DFT results

When Zr2C (P-3m1) is calculated with r²SCAN, the maximum local magnetic moment is 0.08 μ_B, the saturation magnetization is 0.00 T, the magnitude of the spin polarisation of the Fermi-level density of states is 0.00 % and the lowest energy among non-FM spin configurations, referenced to FM is -13 meV per magnetic atom.